Relaxed structures from a DFT study of interstitial O near the interface of Al2O3 on Ga-terminated GaAs(001)

They can include metastable forms and reference structures, such as a clean host or a free molecule. Learned potentials proposed many of the starting structures, and made any amorphous part.

A periodic cell (Al56As48Ga56H2O96), relaxed in r2SCAN:
258
Lattice="11.3358 0 0 0 11.3358 0 -0.0466 0.1965 31.2178" pbc="T T T"
Ga 8.495 8.593 0.019
O 1.743 4.108 0.104
Ga 7.944 2.56 0.152
Ga 2.623 8.859 0.184
Ga 0.06 11.179 0.266
O 9.608 3.236 0.448
Ga 5.669 5.463 0.355
Ga 5.207 0.451 0.467
Ga 0.446 5.391 0.556
Ga 2.801 2.864 0.982
As 6.97 7.223 1.496
As 9.838 9.906 1.642
As 1.474 7.242 1.673
As 4.084 10.056 1.723
As 10.022 4.315 1.794
As 1.251 1.307 1.9
As 6.9 1.4 1.91
As 4.283 4.392 2.005
Ga 8.375 5.8 2.996
Ga 5.586 8.6 3.036
Ga 11.258 8.514 3.095
Ga 8.453 11.288 3.139
Ga 2.783 5.857 3.235
Ga 11.271 2.821 3.283
Ga 2.747 11.354 3.284
Ga 5.658 2.925 3.351
As 9.851 7.093 4.5
As 7.007 9.93 4.548
As 9.803 1.418 4.597
As 4.181 1.471 4.644
As 1.381 4.323 4.585
As 7.106 4.388 4.59
As 4.235 7.23 4.588
As 1.311 9.912 4.596
Ga 5.622 0.045 6.002
Ga 2.776 2.908 6.036
Ga 8.455 2.903 6.002
Ga 11.267 5.713 5.981
Ga 5.63 5.764 5.984
Ga 8.441 8.515 5.956
Ga 2.769 8.572 6.018
Ga 11.261 11.362 5.996
As 1.338 1.464 7.401
As 7.024 1.493 7.396
As 4.214 4.34 7.392
As 9.865 4.306 7.408
As 1.346 7.142 7.396
As 7.032 7.146 7.418
As 9.848 9.947 7.382
As 4.189 9.987 7.413
Ga 2.769 0.062 8.828
Ga 8.456 0.061 8.784
Ga 5.606 2.909 8.82
Ga 11.265 2.883 8.819
Ga 2.787 5.747 8.802
Ga 8.441 5.714 8.827
Ga 5.608 8.575 8.824
Ga 11.276 8.568 8.826
As 4.195 1.48 10.215
As 9.852 1.458 10.229
As 1.365 4.317 10.168
As 7.02 4.311 10.248
As 4.178 7.176 10.23
As 9.845 7.155 10.215
As 7.044 10.002 10.193
As 1.361 9.981 10.255
Ga 2.75 2.901 11.586
Ga 11.303 5.745 11.575
Ga 5.609 5.777 11.64
Ga 8.433 8.589 11.63
Ga 5.638 11.401 11.618
Ga 11.286 0.078 11.674
Ga 8.409 2.844 11.654
Ga 2.778 8.574 11.707
As 9.895 4.3 12.931
As 4.145 4.333 12.955
As 6.993 1.441 13.112
As 1.376 1.525 13.056
As 1.33 7.111 13.063
As 6.981 7.246 13.057
As 4.26 10.017 13.058
As 9.873 9.962 13.06
Ga 8.488 5.755 14.243
Ga 2.889 0.157 14.434
Ga 5.489 2.939 14.401
Ga 11.275 2.975 14.444
Ga 2.78 5.685 14.454
Ga 11.306 8.578 14.503
Ga 8.43 11.3 14.508
Ga 5.542 8.593 14.624
As 6.991 4.438 15.563
As 9.868 1.484 15.791
As 9.831 7.04 15.815
As 1.582 9.965 15.762
As 1.351 4.311 15.945
As 3.995 7.168 15.908
As 4.121 1.643 15.974
As 7.086 9.949 16.096
Ga 8.235 2.906 16.875
Ga 0.223 0.191 16.954
Ga 5.625 5.804 17.048
Ga 5.825 0.414 17.213
Ga 0.168 5.991 17.31
Ga 8.216 8.014 17.349
Ga 2.378 2.721 17.584
Ga 2.64 8.6 17.68
O 7 1.802 17.862
O 6.669 7.152 17.932
O 0.897 7.699 17.875
H 5.054 4.713 18.029
O 1.287 1.242 18.155
O 8.721 3.724 18.425
O 11.159 10.418 18.407
O 4.327 8.432 18.594
O 4.782 11.266 18.666
Al 11.104 8.714 18.802
O 2.836 3.901 18.945
O 11.262 5.11 18.908
O 9.432 8.013 18.852
O 2.316 9.996 19.179
Al 7.547 2.45 19.485
Al 5.83 7.647 19.521
Al 1.112 11.304 19.535
Al 10.04 3.897 19.66
Al 4.029 9.784 19.747
Al 4.402 4.076 20.024
Al 5.21 0.816 20.092
O 6.411 3.81 20.058
Al 1.391 4.773 20.106
O 4.915 6.095 20.163
O 1.869 6.634 20.247
O 6.923 0.784 20.286
O 9.137 2.336 20.287
O 0.35 3.182 20.307
O 7.356 6.932 20.378
O 6.088 9.341 20.381
Al 8.899 7.7 20.587
O -0.022 8.624 20.575
O 4.357 2.264 20.657
O 10.892 11.32 20.747
O 9.086 4.943 20.843
Al 7.284 5.218 20.783
O 1.861 0.892 20.956
Al 3.463 6.733 20.983
O 3.84 8.481 21.109
O 8.743 9.381 21.114
O 3.082 4.681 21.193
Al 7.339 10.528 21.181
O 4.278 11.041 21.152
Al 9.741 1.168 21.35
Al 0.568 7.088 21.398
Al 0.897 2.214 21.628
O 0.342 5.295 21.648
Al 10.411 9.839 21.581
Al 3.376 1.23 21.801
O 9.924 7.134 22.043
O 8.566 0.277 22.2
Al 5.003 9.329 22.21
Al 10.03 5.258 22.423
O 6.8 5.251 22.491
O 10.776 1.893 22.61
O 2.202 2.734 22.734
O 3.562 6.576 22.84
O 6.451 10.371 22.8
Al 3.013 4.471 22.938
O 1.06 7.708 22.994
O 6.034 7.915 22.969
O 6.678 2.122 23.216
Al 5.408 6.224 23.242
O 9.015 3.873 23.271
O 10.772 9.745 23.299
O 3.997 0.856 23.422
Al 7.228 3.813 23.461
O 4.673 4.383 23.491
O 3.702 9.434 23.558
Al 7.675 0.407 23.739
Al 2.669 7.926 23.736
Al 10.664 7.595 23.826
Al 9.866 2.525 24.014
Al 7.131 8.906 24.025
O 10.684 5.81 24.066
O 1.495 0.729 24.231
Al 5.341 1.626 24.234
Al 3.067 10.922 24.429
O 2.149 4.419 24.481
O 8.247 10.224 24.489
Al 0.387 10.709 24.458
Al 1.546 2.626 24.577
O 8.77 7.834 24.605
O 8.75 1.477 24.838
O 11.178 3.154 24.962
O 5.277 6.308 24.997
O 1.763 9.746 25.04
O 6.756 4.194 25.108
O 6.441 0.541 25.198
Al 4.962 4.468 25.285
O 4.651 2.668 25.446
O 2.37 7.222 25.405
Al 9.472 9.419 25.434
O 11.014 8.214 25.532
O 6.073 8.999 25.55
Al 10.825 4.859 25.578
O 10.591 10.82 25.785
Al 2.286 5.479 25.916
O 3.989 11.424 25.903
O 9.209 5.211 26.165
Al 1.334 8.457 26.189
O 2.032 2.309 26.329
Al 5.793 7.379 26.268
Al 5.623 10.557 26.327
Al 7.786 1.257 26.426
Al 8.916 7.066 26.39
Al 3.698 1.76 26.559
Al 7.539 4.652 26.616
O 3.794 4.882 26.587
O 0.773 5.234 26.689
O 7.263 6.57 26.789
O 8.75 8.953 26.975
O 7.939 2.899 27.099
O 4.582 7.248 27.546
Al 10.508 11.157 27.505
O 6.52 0.258 27.61
O 8.934 0.543 27.707
Al 0.854 2.254 27.695
O 6.063 4.567 27.822
O 2.037 8.987 27.758
O 4.795 9.843 27.808
O 9.959 7.058 27.861
O 0.746 0.502 27.955
O 10.653 2.914 27.968
O 4.283 1.714 28.198
Al 4.478 5.55 28.197
Al 3.72 8.548 28.363
Al 9.033 2.897 28.484
O 10.895 9.762 28.511
Al 9.463 8.694 28.608
Al 4.833 11.349 28.703
Al 1.371 10.335 28.871
O 8.625 4.71 29.017
O 2.993 5.388 29.049
O 1.814 2.823 29.082
Al 7.643 11.508 29.108
Al 9.858 6.04 29.242
Al 6.855 4.877 29.35
O 3.01 11.267 29.293
Al 3.082 1.694 29.505
Al 1.616 4.574 29.553
O 8.184 1.87 29.74
O 8.308 9.887 29.663
O 5.587 6.04 29.775
O 0.06 5.486 29.887
O 9.3 7.539 30.144
O 3.541 8.433 30.055
O 5.955 11.487 30.075
H 10.747 0.898 30.347
O 1.154 10.085 30.678
O 6.776 4.181 30.971
O 3.853 1.973 31.057

A periodic cell (Al56As48Ga56H2O96, charge -2), relaxed in r2SCAN:
258
Lattice="11.3358 0 0 0 11.3358 0 -0.0466 0.1965 31.2178" pbc="T T T"
Ga 8.15 2.901 0.14
Ga 8.605 8.634 0.179
Ga 2.621 8.826 0.21
Ga 5.588 5.398 0.35
Ga 0.109 11.232 0.278
Ga 5.317 0.506 0.454
Ga 2.939 3.016 0.849
As 9.83 4.33 1.398
As 6.959 7.238 1.439
As 1.316 7.163 1.493
As 9.887 10.045 1.738
As 4.127 10.105 1.677
As 1.345 1.459 1.773
As 7.011 1.554 1.815
As 4.357 4.398 2.126
Ga 8.431 5.786 2.867
Ga 11.236 3.01 2.979
Ga 5.631 8.649 2.974
Ga 11.317 8.558 3.032
Ga 8.474 0.103 3.137
Ga 2.706 5.885 3.086
Ga 2.774 0.111 3.192
Ga 5.756 2.929 3.383
As 9.848 7.151 4.422
As 9.871 1.593 4.492
As 1.331 4.378 4.474
As 4.195 7.278 4.472
As 1.349 9.994 4.528
As 7.021 10.013 4.501
As 4.204 1.508 4.62
As 7.168 4.461 4.572
Ga 11.28 0.127 5.886
Ga 2.754 2.972 5.932
Ga 5.616 5.832 5.882
Ga 11.257 5.78 5.895
Ga 2.797 8.639 5.942
Ga 8.458 8.576 5.875
Ga 5.633 0.083 5.974
Ga 8.509 2.985 5.965
As 1.354 1.522 7.349
As 7.057 1.549 7.344
As 4.21 4.395 7.312
As 1.36 7.201 7.324
As 7.031 7.204 7.348
As 9.87 10.025 7.299
As 9.899 4.377 7.391
As 4.205 10.024 7.389
Ga 8.474 0.107 8.73
Ga 5.614 2.963 8.744
Ga 2.795 5.799 8.735
Ga 11.29 8.63 8.746
Ga 2.779 0.11 8.777
Ga 11.287 2.932 8.781
Ga 8.44 5.775 8.769
Ga 5.626 8.611 8.785
As 1.389 4.364 10.136
As 4.212 1.53 10.167
As 9.869 1.497 10.195
As 7.028 4.354 10.202
As 4.189 7.208 10.196
As 9.858 7.211 10.161
As 1.37 10.023 10.214
As 7.066 10.043 10.158
Ga 11.309 5.787 11.529
Ga 5.652 0.108 11.572
Ga 11.296 0.11 11.643
Ga 2.768 2.938 11.555
Ga 8.42 2.883 11.614
Ga 5.617 5.803 11.607
Ga 8.451 8.624 11.595
Ga 2.784 8.607 11.666
As 9.914 4.33 12.906
As 4.16 4.358 12.944
As 1.392 1.553 13.034
As 1.337 7.139 13.037
As 7.004 7.266 13.026
As 9.889 9.987 13.044
As 4.272 10.053 13.017
As 7.008 1.472 13.085
Ga 8.503 5.77 14.232
Ga 2.897 0.172 14.415
Ga 5.502 2.957 14.392
Ga 11.293 3 14.433
Ga 2.786 5.713 14.439
Ga 11.313 8.589 14.497
Ga 8.442 11.325 14.488
Ga 5.559 8.62 14.576
As 7.006 4.454 15.562
As 9.884 1.499 15.785
As 9.846 7.039 15.823
As 1.594 9.976 15.755
As 4.008 7.216 15.867
As 4.133 1.647 15.967
As 1.375 4.319 15.956
As 7.098 9.956 16.072
Ga 8.23 2.897 16.879
Ga 0.234 0.189 16.96
Ga 5.621 5.843 17.018
Ga 5.822 0.396 17.211
Ga 0.176 5.969 17.347
Ga 8.215 8.016 17.35
Ga 2.397 2.71 17.606
Ga 2.637 8.609 17.698
O 7.006 1.773 17.858
O 6.661 7.169 17.937
O 0.91 7.681 17.89
H 5.027 4.789 17.997
O 1.294 1.231 18.171
O 8.718 3.686 18.439
O 11.18 10.388 18.39
O 4.306 8.382 18.614
O 4.791 11.243 18.665
O 9.438 7.99 18.848
Al 11.116 8.692 18.827
O 11.253 5.067 18.935
O 2.864 3.863 18.975
O 2.332 9.991 19.196
Al 7.537 2.405 19.493
Al 5.807 7.599 19.554
Al 1.099 11.289 19.559
Al 10.034 3.832 19.679
Al 4.048 9.735 19.782
Al 5.207 0.779 20.106
O 6.379 3.756 20.053
Al 4.351 4.026 20.131
Al 1.359 4.74 20.186
O 4.868 6.036 20.241
O 6.92 0.737 20.3
O 9.124 2.267 20.286
O 0.339 3.138 20.34
O 1.808 6.601 20.305
O 7.341 6.866 20.369
O 6.092 9.295 20.37
Al 8.871 7.675 20.571
O 0.013 8.622 20.588
O 4.34 2.21 20.705
O 10.862 11.3 20.707
Al 7.262 5.153 20.791
O 9.052 4.847 20.851
O 1.834 0.872 21.004
Al 3.401 6.701 21.041
O 3.853 8.431 21.126
O 8.75 9.357 21.086
Al 7.33 10.471 21.205
O 4.283 10.993 21.152
O 2.992 4.621 21.257
Al 9.71 1.108 21.373
Al 0.496 7.051 21.464
Al 10.425 9.821 21.577
Al 0.876 2.198 21.7
O 0.319 5.224 21.722
Al 3.369 1.14 21.813
O 9.926 7.061 21.933
O 8.548 0.208 22.253
Al 4.981 9.214 22.306
Al 9.972 5.209 22.414
O 6.782 5.172 22.493
O 10.742 1.825 22.621
O 6.488 10.262 22.845
O 2.118 2.748 22.85
O 3.445 6.533 22.887
O 6.011 7.827 22.984
Al 2.891 4.513 23.055
O 0.965 7.637 23.082
O 6.65 2.042 23.193
Al 5.356 6.143 23.217
O 8.991 3.794 23.282
O 10.815 9.823 23.256
O 3.958 0.741 23.417
O 4.609 4.334 23.422
Al 7.207 3.724 23.457
O 3.667 9.335 23.608
Al 7.681 0.324 23.821
Al 10.541 7.588 23.892
Al 2.559 7.853 23.891
Al 9.851 2.45 24.028
Al 7.192 8.859 24.036
O 10.503 5.792 24.063
Al 5.306 1.543 24.197
O 1.479 0.67 24.347
O 8.806 8.034 24.277
Al 0.342 10.647 24.531
Al 3.025 10.842 24.473
Al 1.554 2.614 24.669
O 2.12 4.433 24.686
O 8.159 10.251 24.818
O 8.744 1.421 24.867
O 11.166 3.11 24.942
O 5.139 6.208 24.95
O 1.735 9.629 25.038
O 6.719 4.094 25.095
O 6.367 0.518 25.214
Al 4.914 4.376 25.218
O 4.532 2.587 25.331
Al 10.761 4.807 25.477
O 6.037 8.918 25.518
O 2.286 7.116 25.583
O 10.974 8.181 25.579
Al 9.396 9.228 25.625
O 10.565 10.704 25.887
O 3.959 11.346 25.931
Al 5.773 7.268 26.151
Al 1.271 8.418 26.277
Al 5.634 10.469 26.328
O 2.018 2.284 26.418
Al 2.274 5.412 26.38
O 7.349 6.513 26.352
Al 7.779 1.1 26.453
O 9.342 4.821 26.491
Al 3.695 1.701 26.553
Al 7.551 4.51 26.61
O 3.904 4.678 26.623
O 0.534 5.152 26.801
O 7.816 2.723 27.111
O 8.779 8.922 27.288
O 4.662 7.202 27.515
Al 8.307 7.219 27.584
Al 10.545 11.086 27.588
O 6.648 11.432 27.621
O 9.041 0.615 27.845
Al 0.868 2.278 27.81
O 6.228 4.753 27.836
O 2.098 9.012 27.762
O 4.822 9.799 27.824
O 0.734 0.535 28.05
O 4.406 1.683 28.149
O 10.671 3.033 28.081
Al 10.335 5.127 28.136
O 9.984 6.918 28.111
Al 4.507 5.494 28.155
Al 3.761 8.477 28.349
O 2.652 5.631 28.362
Al 8.96 2.715 28.472
O 11.065 9.707 28.546
Al 4.913 11.305 28.705
Al 9.791 8.569 28.948
Al 1.491 10.366 28.906
O 8.734 4.457 28.973
O 1.948 2.895 29.086
O 7.533 7 29.121
Al 7.742 11.443 29.228
Al 7.061 5.321 29.331
O 3.088 11.315 29.282
Al 3.218 1.744 29.479
Al 1.766 4.712 29.541
O 0.093 5.296 29.632
O 5.127 5.679 29.827
O 8.519 9.889 29.825
O 8.267 1.846 29.911
O 3.518 8.433 30.041
O 6.037 11.435 30.077
H 10.741 0.921 30.367
O 9.983 7.826 30.639
O 1.231 10.169 30.708
O 4.013 2.02 31.013
O 6.999 4.514 30.966
O 2.247 4.617 31.169
Ga 10.914 6.251 31.157

A periodic cell (Al56As48Ga56H2O96), relaxed in HSE06:
258
Lattice="11.3358 0 0 0 11.3358 0 -0.0466 0.1965 31.2178" pbc="T T T"
Ga 7.99 2.551 0.133
Ga 8.669 8.702 0.144
O 1.761 4.112 0.222
Ga 2.582 8.86 0.223
Ga 5.807 5.496 0.32
Ga 0.114 11.284 0.297
Ga 5.22 0.436 0.472
O 9.664 3.134 0.475
Ga 2.863 2.914 0.963
As 10.099 4.476 1.531
As 1.308 7.204 1.487
As 7.064 7.275 1.476
As 4.088 10.056 1.725
As 9.892 10.072 1.727
As 1.33 1.359 1.914
As 6.888 1.438 1.89
As 4.37 4.45 1.951
Ga 8.437 5.757 2.928
Ga 2.728 5.876 3.045
Ga 5.627 8.624 3.004
Ga 0.007 3.007 3.121
Ga 11.304 8.559 3.052
Ga 8.46 0.071 3.176
Ga 2.779 0.038 3.298
Ga 5.678 2.98 3.343
As 9.864 7.132 4.444
As 9.859 1.588 4.507
As 1.421 4.397 4.536
As 4.19 7.25 4.475
As 7.025 9.977 4.53
As 4.207 1.514 4.633
As 7.133 4.436 4.575
As 1.325 9.943 4.591
Ga 11.264 0.117 5.921
Ga 5.607 5.815 5.909
Ga 11.285 5.776 5.929
Ga 8.464 8.548 5.913
Ga 5.644 0.083 5.989
Ga 2.788 2.958 5.999
Ga 8.486 2.966 5.984
Ga 2.795 8.596 5.982
As 9.865 10.01 7.327
As 1.349 1.511 7.368
As 7.056 1.535 7.373
As 4.228 4.385 7.362
As 9.896 4.365 7.387
As 1.366 7.179 7.373
As 7.027 7.184 7.367
As 4.205 10.017 7.39
Ga 2.777 0.096 8.794
Ga 8.473 0.093 8.76
Ga 5.623 2.948 8.786
Ga 11.278 2.922 8.796
Ga 2.799 5.779 8.78
Ga 8.443 5.758 8.786
Ga 5.623 8.605 8.799
Ga 11.29 8.621 8.779
As 4.208 1.515 10.188
As 9.867 1.489 10.214
As 1.38 4.346 10.159
As 7.036 4.345 10.227
As 4.192 7.204 10.216
As 9.854 7.199 10.179
As 1.372 10.015 10.234
As 7.059 10.031 10.178
Ga 11.305 5.778 11.547
Ga 5.646 0.096 11.595
Ga 2.762 2.923 11.576
Ga 8.419 2.871 11.637
Ga 5.62 5.798 11.624
Ga 8.446 8.613 11.613
Ga 11.298 0.104 11.658
Ga 2.784 8.6 11.687
As 9.91 4.322 12.923
As 4.158 4.353 12.955
As 6.996 7.262 13.048
As 4.266 10.044 13.043
As 1.389 1.542 13.057
As 7.001 1.465 13.105
As 1.335 7.133 13.052
As 9.887 9.982 13.052
Ga 8.497 5.764 14.242
Ga 2.893 0.166 14.439
Ga 5.494 2.951 14.406
Ga 11.287 2.992 14.441
Ga 2.784 5.706 14.447
Ga 11.312 8.591 14.501
Ga 8.441 11.318 14.494
Ga 5.553 8.616 14.596
As 7 4.446 15.576
As 9.879 1.495 15.795
As 9.84 7.048 15.824
As 1.587 9.968 15.778
As 4.005 7.201 15.893
As 4.125 1.649 15.992
As 1.368 4.318 15.959
As 7.094 9.957 16.081
Ga 8.225 2.891 16.891
Ga 0.227 0.193 16.972
Ga 5.622 5.825 17.04
Ga 5.821 0.397 17.225
Ga 0.165 5.978 17.325
Ga 8.205 8.023 17.342
Ga 2.384 2.718 17.605
Ga 2.643 8.585 17.687
O 7.001 1.776 17.882
O 6.663 7.165 17.949
O 0.903 7.681 17.901
H 5.028 4.753 18.03
O 1.296 1.231 18.182
O 11.172 10.406 18.425
O 8.706 3.686 18.457
O 4.31 8.387 18.64
O 4.798 11.222 18.685
Al 11.103 8.701 18.807
O 11.252 5.075 18.919
O 9.426 8.007 18.853
O 2.828 3.879 18.999
O 2.324 9.977 19.21
Al 7.546 2.432 19.495
Al 5.811 7.611 19.538
Al 1.123 11.284 19.548
Al 10.026 3.871 19.679
Al 4.027 9.742 19.785
Al 5.212 0.779 20.104
O 6.383 3.772 20.074
Al 4.381 4.039 20.08
Al 1.378 4.745 20.122
O 4.918 6.048 20.218
O 6.922 0.746 20.31
O 9.132 2.298 20.306
O 0.339 3.163 20.342
O 1.88 6.587 20.282
O 7.34 6.9 20.393
O 6.069 9.297 20.433
Al 8.879 7.679 20.571
O -0.023 8.586 20.581
O 4.351 2.221 20.683
Al 7.225 5.191 20.804
O 10.899 11.269 20.772
O 9.038 4.906 20.856
O 1.855 0.879 20.992
Al 3.465 6.685 21.037
O 8.734 9.358 21.097
O 3.838 8.434 21.154
Al 7.329 10.49 21.194
O 4.28 11.009 21.174
Al 9.736 1.113 21.345
O 3.079 4.645 21.272
Al 0.57 7.063 21.403
O 0.299 5.286 21.641
Al 10.398 9.788 21.581
Al 0.894 2.2 21.659
Al 3.387 1.175 21.809
O 9.886 7.129 22.04
O 8.565 0.227 22.213
Al 5.024 9.258 22.24
Al 9.986 5.256 22.385
O 6.75 5.197 22.519
O 10.764 1.839 22.608
O 2.157 2.731 22.81
O 6.471 10.315 22.83
O 3.542 6.547 22.907
Al 2.975 4.47 23.027
O 1.05 7.672 23.008
O 6.037 7.861 23.03
O 6.669 2.108 23.255
O 9.015 3.849 23.307
Al 5.383 6.176 23.321
O 10.745 9.668 23.313
O 3.982 0.845 23.445
Al 7.225 3.791 23.507
O 4.623 4.368 23.612
O 3.723 9.396 23.59
Al 7.654 0.329 23.739
Al 10.65 7.608 23.815
Al 2.644 7.912 23.787
Al 9.833 2.449 23.987
O 10.631 5.814 24.014
Al 7.133 8.846 24.085
O 1.486 0.668 24.26
Al 5.333 1.61 24.264
Al 3.075 10.885 24.437
O 2.019 4.427 24.547
Al 0.38 10.646 24.454
Al 1.527 2.558 24.598
O 8.24 10.175 24.56
O 8.766 7.796 24.674
O 8.759 1.374 24.811
O 11.149 3.073 24.947
O 1.763 9.668 24.994
O 5.291 6.277 25.072
O 6.414 0.481 25.187
O 6.809 4.212 25.151
Al 5.003 4.446 25.398
Al 10.863 4.794 25.389
O 4.673 2.637 25.506
O 2.317 7.169 25.461
Al 9.479 9.363 25.487
O 11.015 8.153 25.557
O 6.106 8.941 25.615
O 10.613 10.75 25.804
O 3.979 11.386 25.915
Al 2.236 5.446 26.005
Al 1.325 8.45 26.214
O 9.386 5.125 26.317
Al 5.847 7.321 26.334
Al 7.791 1.123 26.386
O 2.015 2.287 26.359
Al 5.632 10.511 26.352
Al 8.951 7.079 26.492
Al 3.691 1.716 26.582
O 3.748 4.855 26.629
Al 7.601 4.551 26.716
O 0.619 5.214 26.726
O 7.329 6.49 26.815
O 7.908 2.756 26.995
O 8.875 8.892 27.08
Al 10.534 11.072 27.526
O 4.607 7.223 27.579
O 6.673 11.454 27.574
O 9.074 0.665 27.738
O 2.062 9 27.744
Al 0.843 2.29 27.756
O 6.03 4.512 27.791
O 4.793 9.825 27.818
O 0.687 0.545 28.001
O 10.653 3.147 27.981
O 9.92 6.897 27.995
Al 10.378 5.153 28.093
O 4.326 1.65 28.201
Al 4.497 5.526 28.243
Al 8.988 2.611 28.387
Al 3.721 8.52 28.373
O 10.993 9.694 28.5
O 8.59 4.484 28.689
Al 9.646 8.539 28.744
Al 4.769 11.281 28.761
Al 1.397 10.342 28.911
O 1.845 2.835 29.097
O 3.013 5.385 29.08
Al 7.63 11.395 29.164
Al 6.938 4.852 29.274
O 2.986 11.286 29.283
Al 3.113 1.713 29.514
O 0.092 5.357 29.572
O 5.67 6.014 29.728
O 8.392 9.809 29.685
O 8.156 1.755 29.757
Al 1.702 4.574 29.764
O 3.503 8.503 30.052
O 5.954 11.394 30.065
H 10.77 0.957 30.353
O 9.813 7.754 30.458
O 1.161 10.152 30.702
O 6.942 4.243 30.923
O 3.919 1.961 31.036
Ga 10.949 6.352 31.109
